formula & space group & system & functional & remark & result \\
\hline
wurtzite AlN & - & Sn_Al, charge 0, spin 1/2, about Cs symmetry, nucleus: Al with 4 N at 1.89 to 1.90 Å, 5.24 Å from the atom with the most spin, mean of 2 alike & PBEsol on HSE06 geometries & this charge is never the stable one; the isotropic part lacks core polarization & isotropic ²⁷Al hyperfine coupling a 11.6 MHz; axial ²⁷Al hyperfine coupling b (A∥ = a + 2b) 0.34 MHz \\
ZrHfO4 & Pc & Sr_Hf–N_O, polar orthorhombic phase, Hf and Zr in alternate (001) planes, charge -1, on the O site with 2 Hf at 2.12 to 2.24 Å and 2 Zr at 2.15 to 2.26 Å, atom: Hf with 6 O at 2.00 to 2.25 Å and 1 N at 2.12 Å, 2.1 Å from the defect & r2SCAN meta-GGA & - & Bader charge of Hf (ground state) 2.58 e; change in the Bader charge of Hf (from the perfect crystal) -0.08 e \\
the gas-phase oxidative addition RhCl(CO) + Cl2 → RhCl3(CO) & - & - & PW6B95-D3(BJ)//ωB97X-D3(BJ) & the same calculation in ωB97M-V missed its lab check on transition metals' reaction enthalpies & reaction enthalpy at 298 K -198.3 kJ/mol \\
Si-N cleavage reaction in the SiN_x wet etch by aqueous NH3 (model cluster Si(NH2)3-NH2) & - & 3 further explicit waters, etchant at 1 mol/L, associative path & PBE0-D3(BJ)/SMD//B3LYP-D4 & this method missed its lab check; in ωB97M-V/SMD it lies below a neighboring minimum, so is no barrier from that side & Gibbs energy of the fourth transition state relative to the separated reactants (Si-N breaks, 25 °C) 51.1 kJ/mol \\
polar orthorhombic (Pca21) Hf0.5Zr0.5O2 with Sr on 3.12% of the cation sites, compensating vacancies on 1.56% of the O sites and uncompensated vacancies on 1.56% of the O sites & - & stress-free, one quasi-random Zr16Hf15SrO62 cell, uniform polarization reversal through the tetragonal structure & r²SCAN+rVV10 & not checked against measurements & switching barrier 55.9 meV per formula unit; energy of the reversed state relative to the start, with the dopants left in place 32.0 meV per formula unit; spontaneous polarization (half the charge switched along c) 47.9 μC/cm² \\
HCHO(a) → CH2(a) + O(a) on the Rh(111) surface with a preadsorbed chlorine density of 6.0 atoms/nm² & - & 1.01 nm² cell & optB88-vdW//rev-vdW-DF2 & not checked against measurements & reaction energy (each species adsorbed separately) 0.20 eV \\
antipolar orthorhombic Hf0.5Zr0.5O2 (space group Pbca) with substitutional silicon at 6.25% of cation sites and charge-uncompensated vacancies at 1.56% of O sites & - & stress-free, one quasi-random Hf15Zr15Si2O63 cell & HSE06 on r²SCAN+rVV10 geometries & not checked against measurements & computed band gap (counting any defect levels) 2.35 eV \\
Ir(C2H4)2(acac) adsorbed on Ir(111) precovered with 5.0 C2H5 per nm² & - & 1.61 nm² cell, acac: acetylacetonate & RPBE//rev-vdW-DF2 & the same calculation in rev-vdW-DF2 missed its lab check on clean surfaces & adsorption energy (negative if bound) 0.47 eV \\
Ga-Zn-O in the amorphous phase (Ga:Zn at. ratio 2:1) & - & O atom (neighbours Ga at 1.82 Å (which has 4 O), Ga at 1.82 Å (4 O), Zn at 2.39 Å (5 O); 2.96 Å from the defect) at interstitial H (charge -1; as H on metal; nearest metals Ga at 1.5 Å, Ga at 2.5 Å, Ga at 2.8 Å, Ga at 3.0 Å and Ga at 3.1 Å) & HSE06 ΔSCF on r²SCAN geometries & not checked against measurements; a learned potential made the glass; usually not the lowest form at this charge; without the cell's charged background, about 0.2 eV higher per unit of positive charge & core-level O 1s binding-energy shift (relative to its element's mean in the defect-free film) -0.65 eV \\
the gas-phase dissociative electron attachment e⁻ + IrCp(CO)(NCMe) → Ir(CO)(NCMe) + Cp⁻ & - & NCMe: acetonitrile & PBE0-D3(BJ)//ωB97X-D3(BJ) & not checked against measurements & thermochemical threshold energy at 0 K 1.55 eV \\
interstitial O near the interface of HfO2 on GaN(0001) & - & 3.3 Å into the GaN from interface 1, the Ga face, (0001), of GaN against HfO2, bonded to 4 Ga at charge +2, bonded to 2 Ga + 1 N at charge 0 & TASK & one site in one model; includes a wider rearrangement of the stack; the defect moves or rebonds away from this site; the same calculation in HSE06 missed its lab check & transition level above valence band of GaN (+2/+1) 1.08 eV; transition level above valence band of GaN (+1/0) 0.99 eV \\
adsorbate-free TiN(100) & - & reaction N2H4 → NHNH2* + H* (dissociative adsorption), 1.16 nm² cell & RPBE//r²SCAN+rVV10 & r2SCAN+rVV10 missed its lab check on barriers; its electronic state is in doubt & activation barrier (from the adsorbed state) 0.77 eV; transition-state energy (relative to the separated reactants) 0.50 eV; reverse barrier 0.02 eV \\